Calculated properties

K₂CdGeSe₂S₂ in C2, monoclinic by r2SCAN → ΔE_mix vs. I4̄2m K₂CdGeSe₄ and I4̄2m K₂CdGeS₄ 4.972 meV per atom